Simulation summary

With LDA, we obtain for HfSnO4 (P21212) (remark: doubtful: it relaxed to a cell whose proportions differ from the given one's by over 8%) a volume per atom of 11.2 Å3/atom. With MACE-MPA-0+D3(BJ) (machine-learned potential), we obtain for AsTaO4 (Cmmm, #65) (relaxed from Cmmm) an enthalpy of formation of -2.15 eV per atom.